First-principles data

- zircon-type O₄SiZr, V(O)-La(Zr), charge 0, spin 1/2, about Cs symmetry, nucleus: O with 1 Si at 1.61 Å and 2 Zr at 2.15 to 2.31 Å, 1.61 Å from the atom with the most spin, mean of 2 alike: HSE06 (remark: this charge is never the stable one) isotropic ¹⁷O hyperfine coupling a -32.1 MHz, axial ¹⁷O hyperfine coupling b (A∥ = a + 2b) -9.88 MHz, quadrupole coupling eQVzz/h of ¹⁷O -3.01 MHz, field-gradient asymmetry η 0.66, net spin on the atom (in its Voronoi cell) 0.058 electrons, net s spin on the atom (in its PAW sphere) 0.004 electrons
- theta-Al₂O₃, N(O)-N(O), charge +1, spin 1/2, on the O site with 3 Al at a mean 1.79 Å and the O site with 3 Al at a mean 1.79 Å, about C2h symmetry, nucleus: O with 4 Al at 1.76 to 2.00 Å, 2.61 Å from the atom with the most spin, mean of 4 alike: PBEsol on HSE06 geometries (remark: this charge is never the stable one) isotropic ¹⁷O hyperfine coupling a 1.52 MHz, axial ¹⁷O hyperfine coupling b (A∥ = a + 2b) -0.65 MHz, quadrupole coupling eQVzz/h of ¹⁷O 1.19 MHz, net spin on the atom (in its Voronoi cell) 0.003 electrons
- monoclinic O₂Zr, Ga(Zr)-F(O), charge +1, spin 1/2, on the O site with 3 Zr at a mean 2.09 Å, about C1 symmetry, nucleus: O with 3 Zr at 2.04 to 2.19 Å, 2.8 Å from the atom with the most spin: HSE06 (remark: a lower, rearranged state exists) isotropic ¹⁷O hyperfine coupling a -6.54 MHz, axial ¹⁷O hyperfine coupling b (A∥ = a + 2b) -5.68 MHz, net spin on the atom (in its Voronoi cell) 0.031 electrons, net s spin on the atom (in its PAW sphere) 0.001 electrons, net p spin on the atom (in its PAW sphere) 0.029 electrons
- rutile O₂Ti (#136), Ni(Ti), charge -2, spin 1, about D2h symmetry, nucleus: O with 3 Ti at 1.94 to 1.97 Å, 4.53 Å from the atom with the most spin, mean of 2 alike: DD-PBE0 on HSE06 geometries isotropic ¹⁷O hyperfine coupling a -0.41 MHz, axial ¹⁷O hyperfine coupling b (A∥ = a + 2b) -0.28 MHz, quadrupole coupling eQVzz/h of ¹⁷O 1.41 MHz, net spin on the atom (in its Voronoi cell) 0.002 electrons
- bixbyite In₂O₃, Mo(In)-Al(In), charge +2, spin 1/2, on the In site with 6 O at a mean 2.18 Å and the In site with 6 O at a mean 2.19 Å, about C1 symmetry, nucleus: O with 1 Mo at 1.94 Å and 3 In at 2.23 to 2.35 Å, 1.94 Å from the atom with the most spin: r2SCAN on HSE06 geometries (remark: in a test radical the isotropic part was over 25% off the all-electron value) isotropic ¹⁷O hyperfine coupling a -7.90 MHz, axial ¹⁷O hyperfine coupling b (A∥ = a + 2b) -7.81 MHz
- monoclinic HfO₂ (#14), Sn(Hf)-Sn(Hf), charge +1, spin 1/2, about C1 symmetry, nucleus: O with 3 Hf at 2.03 to 2.16 Å, 2.83 Å from the atom with the most spin: r2SCAN on HSE06 geometries (remark: in a test radical the isotropic part was over 25% off the all-electron value) isotropic ¹⁷O hyperfine coupling a -8.88 MHz, axial ¹⁷O hyperfine coupling b (A∥ = a + 2b) -9.92 MHz
- quartz (O₂Si) (#154), S(O)-Ge(Si), charge +1, spin 1/2, about C1 symmetry, nucleus: O with 2 Si at 1.62 to 1.63 Å, 3.04 Å from the atom with the most spin: HSE06 isotropic ¹⁷O hyperfine coupling a -12.3 MHz, axial ¹⁷O hyperfine coupling b (A∥ = a + 2b) -4.56 MHz, quadrupole coupling eQVzz/h of ¹⁷O -5.28 MHz, field-gradient asymmetry η 0.36, net spin on the atom (in its Voronoi cell) 0.029 electrons, net s spin on the atom (in its PAW sphere) 0.002 electrons
- MgO (Fm-3m), Na on Mg's site next to Ti on Mg's site, charge -1, spin 1, about C2v symmetry, nucleus: O with 5 Mg at 2.07 to 2.13 Å and 1 Ti at 2.17 Å, 2.17 Å from the atom with the most spin, mean of 2 alike: r2SCAN on HSE06 geometries (remark: in a test radical the isotropic part was over 25% off the all-electron value) isotropic ¹⁷O hyperfine coupling a -0.55 MHz, axial ¹⁷O hyperfine coupling b (A∥ = a + 2b) -1.81 MHz
- rutile O₂Sn (#136), Mn(Sn), charge 0, spin 3/2, about D2h symmetry, nucleus: O with 3 Sn at 2.05 to 2.07 Å, 3.8 Å from the atom with the most spin, mean of 4 alike: r2SCAN on HSE06 geometries (remark: in a test radical the isotropic part was over 25% off the all-electron value) isotropic ¹⁷O hyperfine coupling a -1.49 MHz, axial ¹⁷O hyperfine coupling b (A∥ = a + 2b) -0.31 MHz
- HfSiO4 (I41/amd), Mn on Hf's site, charge +1, spin 2, about Cs symmetry, nucleus: O with 1 Si at 1.57 Å and 1 Hf at 2.07 Å, 2.74 Å from the atom with the most spin: r2SCAN on HSE06 geometries (remark: the ground state is unsure; in a test radical the isotropic part was over 25% off the all-electron value) isotropic ¹⁷O hyperfine coupling a -7.67 MHz, axial ¹⁷O hyperfine coupling b (A∥ = a + 2b) -6.77 MHz
- rutile GeO₂ (#136), Os(Ge), charge 0, spin 1, about D2h symmetry, nucleus: O with 3 Ge at 1.88 to 1.91 Å, 3.93 Å from the atom with the most spin, mean of 8 alike: r2SCAN on HSE06 geometries (remark: in a test radical the isotropic part was over 25% off the all-electron value) isotropic ¹⁷O hyperfine coupling a -1.53 MHz, axial ¹⁷O hyperfine coupling b (A∥ = a + 2b) -0.40 MHz
- zincblende AsGa (#216), O(As)-N(As), charge 0, spin 1/2, about Cs symmetry, nucleus: O with 3 Ga at 1.99 to 2.00 Å, part of the defect, 3.26 Å from the atom with the most spin: r2SCAN on HSE06 geometries (remark: this charge is never the stable one; in a test radical the isotropic part was over 25% off the all-electron value) isotropic ¹⁷O hyperfine coupling a -55.4 MHz, axial ¹⁷O hyperfine coupling b (A∥ = a + 2b) -4.81 MHz
- β-Ga2O3 (C2/m), Ca on Ga's site next to In on Ga's site, charge +1, spin 1, on the Ga site with 6 O at a mean 2.00 Å and the Ga site with 6 O at a mean 2.00 Å, about C1 symmetry, nucleus: O with 2 Ga at 1.91 to 2.08 Å and 1 Ca at 2.32 Å, with the most spin: r2SCAN on HSE06 geometries (remark: in a test radical the isotropic part was over 25% off the all-electron value) isotropic ¹⁷O hyperfine coupling a -46.2 MHz, axial ¹⁷O hyperfine coupling b (A∥ = a + 2b) -54.5 MHz
- wurtzite OZn (#186), Ga(Zn)-Cu(Zn), charge +1, spin 1/2, about C1 symmetry, nucleus: O with 4 Zn at 1.97 to 1.98 Å, 4.97 Å from the atom with the most spin: DD-PBE0 on HSE06 geometries isotropic ¹⁷O hyperfine coupling a -1.33 MHz, axial ¹⁷O hyperfine coupling b (A∥ = a + 2b) -0.61 MHz, quadrupole coupling eQVzz/h of ¹⁷O -0.45 MHz, net spin on the atom (in its Voronoi cell) 0.003 electrons